Within DFT (PBEsol), Zr$_6$CN$_5$ [P2/m] (+3.6% strain applied along the [100] axis) is found to have an electronic DOS in a window of about ±0.4 eV centered on the Fermi energy of 0.300 states/eV per atom, a total energy per atom referenced to zero strain of 17.60 meV per atom and a uniaxial stress (tension positive) of 13.22 GPa.

Within TPSS, AlB$_3$P$_4$ [P$\bar{4}$3m] is found to have a volume per atom of 13.9 Å³ per atom.

Within GW (G0W0 from LDA), orthorhombic TiBaO$_3$ is found to have a computed minimum direct band gap of 4.642 eV. When TiBaO3 (tetragonal, P4mm) is measured, the smallest direct gap is 3.05 eV (single crystal, 298 K, from k^2 extrapolation, optical absorption edge).

ordered Zr$_{0.75}$Hf$_{0.25}$O$_2$ [Pmm2] was studied in HSE06@PBE, where its computed minimum direct band gap equals 6.268 eV.